bare W(110) versus amorphous Si3N4 with 4.3 NH2 and 4.3 NH per nm², initial uptake of tetrakis(dimethylamido)hafnium after the inhibitor thiophene (100 Pa; a layer with a one-molecule gap in each cell wherever it stays), precursor at 10 Pa / transition-state theory on optB88-vdW//r²SCAN+rVV10 (no better than guessing on published processes) (remark: r2SCAN+rVV10 missed its lab check on sticking probabilities; first steps on ideal surfaces, not a film's selectivity; one patch of a glass that a learned potential made; the slab has a lower form; this approach missed its lab check on selectivity; uptake on W(110) is rough) / log10 of the uptake rate on W(110) over that on Si3N4 (150 °C) -4.0 / log10 of the uptake rate on W(110) over that on Si3N4 (250 °C) -3.6 / log10 of the uptake rate on W(110) over that on Si3N4 (350 °C) -3.0